Simulation summary

rhombohedral ordered Sn<sub>0.25</sub>Ge<sub>0.75</sub>Se<sub>0.75</sub>Te<sub>0.25</sub>(11-20) slab (R3m, #160), film thickness 8.1 Å by HISS+SOC -> EA 3.98 eV
orthorhombic MgScZn<sub>3</sub>(0 0 1) slab (Cmcm, #63), film thickness 4.3 Å by HSE06 -> E<sub>vac</sub> − E<sub>F</sub> 3.88 eV
trigonal CaPtGe (P31m, #157), Sn<sub>Ge</sub>, 1 of 9 replaced by HSE06 -> N(E) within ~0.4 eV of E<sub>F</sub> 0.342 states/eV per atom
hexagonal SrPd<sub>6</sub>Sb<sub>4</sub> (P-6m2, #187) by r2SCAN -> lattice constant a 7.688 Å, length of lattice vector c 4.279 Å
M'-LuTaO<sub>4</sub>, Na<sub>Lu</sub>, 1 of 4 replaced by r2SCAN -> computed largest eigenvalue gap in the neighborhood of the Fermi level 3.788 eV, computed HOMO-LUMO energy gap ΔE<sub>HL</sub> 0.000 eV
MgNiSi (I4/mmm), Al substituting for Si, 1 in 10 by HSE06 (remark: doubtful: it includes the strain energy of another functional's geometry) -> substitution energy E<sub>sub</sub> 0.53 eV
triclinic BiCrS<sub>3</sub> (P-1, #2), Sn<sub>Bi</sub>, 1 of 6 replaced by r²SCAN+rVV10 -> lattice constant a 3.669 Å, b lattice parameter 6.613 Å, length of lattice vector c 8.921 Å, average of the 3 shortest interatomic distances from the doping site 2.549 Å, ΔV/V (per-atom volumes) -1.203 %
tetragonal ScZrTi<sub>2</sub>P<sub>2</sub>(1 0 0) slab (I4mm, #107), film thickness 5.5 Å by PBEsol -> E<sub>vac</sub> − E<sub>F</sub> 3.58 eV
tetragonal Sr<sub>2</sub>SnGe<sub>2</sub> (P4/mbm, #127) by HSE06 -> N(E) within ~0.4 eV of E<sub>F</sub> 0.366 states/eV per atom
hexagonal ZrTaMo<sub>2</sub>S<sub>8</sub> (P-6m2, #187), neutral V<sub>Mo</sub>, 36-atom host supercell by LDA -> N(E) within ~0.4 eV of E<sub>F</sub> 0.343 states/eV per atom
monoclinic SnNi<sub>2</sub>Se<sub>2</sub>S (C2/m, #12) by HSE06 (remark: doubtful: it relaxed to a cell whose proportions differ from the given one's by over 8%) -> E<sub>f</sub> -0.39 eV/atom
PdNi2S4 (I41/amd), neutral Ni vacancy, 28-atom cell by PBEsol -> N(E) within ~0.4 eV of E<sub>F</sub> 0.562 states/eV per atom
CrIr3 (Pmmn) by r2SCAN -> E<sub>f</sub> -0.13 eV/atom
tetragonal Au<sub>5</sub>Zn<sub>4</sub>Al (P4/mmm, #123), Ni<sub>Zn</sub> (next to 1 Al, 8 Au and 5 Zn), 1 of 16 replaced by PBEsol -> N(E) within ~0.4 eV of E<sub>F</sub> 0.256 states/eV per atom
orthorhombic SrMg<sub>6</sub>La<sub>5</sub> (Immm, #71) by PBEsol -> lowest optical phonon frequency at Γ (imaginary shown as negative) 34.61 cm⁻¹
orthorhombic OsOCl<sub>2</sub> (Immm, #71), two-dimensional structure, 1-layer slab by r2SCAN -> computed electronic band gap 0.00 eV